{"formula": "In14SnBi", "sg": "P4/mmm", "xc": "r2SCAN meta-GGA", "average In Bader charge [e]": 0.03, "average Sn Bader charge [e]": -0.15, "average Bi Bader charge [e]": -0.26}
{"formula": "LuRu₃B₂", "sg": "P6/mmm, no. 191", "xc": "r2SCAN meta-GGA", "Ru quadrupolar coupling constant CQ (absolute value) [MHz]": 76.0, "maximum ruthenium nuclear quadrupole resonance (NQR) frequency [MHz]": 21.0, "principal component of the electric field gradient at the boron site [×10²¹ V/m²]": -0.21, "(Vxx − Vyy)/Vzz at the B site": 0.00, "B quadrupolar coupling constant CQ (absolute value) [MHz]": 0.203, "maximum boron nuclear quadrupole resonance (NQR) frequency [MHz]": 0.102}
{"formula": "ψ-Au₃In₂", "xc": "r2SCAN meta-GGA", "real part of the dielectric function at 633 nm": -18, "imaginary part of the dielectric function at 633 nm": 18}
{"formula": "YIrGa₄", "sg": "Pmma, no. 51", "xc": "r2SCAN meta-GGA", "V/N [Å3/atom]": 18}
{"formula": "Ti₄PdCu", "sg": "Cmmm, no. 65", "xc": "r2SCAN meta-GGA", "product of resistivity and electron mean free path along the least favourable axis [×10⁻¹⁶ Ω m²]": 17.4}
{"formula": "C₁₄H₁₇BF₂N₄", "sg": "P-1, no. 2", "xc": "r2SCAN+rVV10", "V/N [Å3/atom]": 9}
{"formula": "Mn₅V₄O₁₂", "sg": "C2/c, no. 15", "xc": "r2SCAN+U", "average Mn Bader charge [e]": 1.62, "average V Bader charge [e]": 1.94, "average O Bader charge [e]": -1.32}
{"formula": "Cs₂Pm₂PuS₆", "sg": "C2/m, no. 12", "xc": "r2SCAN+rVV10", "conduction-band effective mass [m_e]": 50.00}
{"formula": "SrY₂Sn₉", "sg": "P4/mmm, no. 123", "xc": "r2SCAN meta-GGA", "product of resistivity and electron mean free path along the least favourable axis [×10⁻¹⁶ Ω m²]": 12.2}
{"formula": "Sr₂Cu₄AsP₃", "sg": "P-4m2, no. 115", "xc": "r2SCAN meta-GGA", "DOS at EF [per eV per atom]": 0.33}
{"formula": "Na₂CeYO₄", "sg": "P2/m, no. 10", "xc": "HSE06 hybrid DFT", "theoretical energy gap [eV]": 2.9}
{"formula": "EuHf(AsO₄)₂", "sg": "C2, no. 5", "xc": "r2SCAN meta-GGA", "formation enthalpy [eV per atom]": -2.4}
{"formula": "Cu₃Al", "sg": "Pnma, no. 62", "xc": "r2SCAN meta-GGA", "theoretical energy gap [eV]": 0.0}
{"formula": "C₈H₁₂CdN₆O₄S₂", "sg": "P2₁/c, no. 14", "xc": "r2SCAN+rVV10", "average Bader volume of Cd [Å³]": 15.5, "average Bader volume of C [Å³]": 8.9, "average Bader volume of O [Å³]": 19.0, "average Bader volume of N [Å³]": 19.9, "average Bader volume of H [Å³]": 2.2, "average Bader volume of S [Å³]": 30.2}
{"formula": "Sc₄FeAl", "sg": "C2/c, no. 15", "xc": "r2SCAN meta-GGA", "formation enthalpy [eV per atom]": -0.1}
{"formula": "B20 NiSi", "xc": "r2SCAN meta-GGA", "400–700 nm absorption cross section per volume of a sphere in water in the small-particle limit [μm²/μm³]": 17, "700–1350 nm absorption cross section per volume of a sphere in water in the small-particle limit [μm²/μm³]": 3.8}
{"formula": "pyrochlore Y₂Rh₂O₇", "xc": "r2SCAN meta-GGA", "imaginary part of the dielectric constant due to interband transitions at 0.5 eV": 19, "imaginary part of the dielectric constant due to interband transitions at 0.75 eV": 7.4, "imaginary part of the dielectric constant due to interband transitions at 1 eV": 3.1, "imaginary part of the dielectric constant due to interband transitions at 1.25 eV": 1.2, "imaginary part of the dielectric constant due to interband transitions at 1.5 eV": 0.82, "imaginary part of the dielectric constant due to interband transitions at 2 eV": 0.34}
{"formula": "HfNb₆Sn₆", "sg": "P6/mmm, no. 191", "xc": "r2SCAN meta-GGA", "formation enthalpy [eV per atom]": -0.2}
{"formula": "NaMgFe(SO₄)₃", "sg": "R-3, no. 148", "xc": "r2SCAN+U", "theoretical min. direct gap [eV]": 2.39}
{"formula": "Rh₂Zn₅Ga", "sg": "Pbam, no. 55", "xc": "r2SCAN meta-GGA", "bare intraband plasma frequency ħω_p [eV]": 5.41, "minimum unscreened ħω_p over polarizations [eV]": 5.03, "lowest volume plasmon energy Ep [eV]": 14.86, "LSPR quality factor −ε′/ε″ (λ = 633 nm)": 0.65, "percentage of solar radiation absorbed by an opaque slab [%]": 35, "visible transmittance T_vis at a film thickness of 10 nm [%]": 43}
{"formula": "C₁₂H₂₄CdCl₆N₄O₂", "sg": "P-1, no. 2", "xc": "r2SCAN+rVV10", "E above hull [meV per atom]": 133, "cohesive energy of the solid [eV per atom]": 4.19, "density [g/cm3]": 1.89}
{"formula": "Pd₅Pt₄Al₄", "sg": "I4/m, no. 87", "xc": "r2SCAN meta-GGA", "lightness (L*)": 81, "a*": 0.00, "b* value": 6, "CIE 1976 a,b chroma": 6}
{"formula": "MgPd₅Si₂", "sg": "Immm, no. 71", "xc": "r2SCAN meta-GGA", "minimum palladium–silicon bond distance d_min [angstrom]": 2.32, "minimum magnesium–palladium bond distance d_min [angstrom]": 2.96}
{"formula": "ScHf₂Zn", "sg": "I4/mmm, no. 139", "xc": "r2SCAN meta-GGA", "bare intraband plasma frequency ħω_p [eV]": 2.64, "minimum unscreened ħω_p over polarizations [eV]": 1.64, "lowest volume plasmon energy Ep [eV]": 15.17, "percentage of solar radiation absorbed by an opaque slab [%]": 42, "visible transmittance T_vis at a film thickness of 10 nm [%]": 27, "width of the hyperbolic region [eV]": 0.00}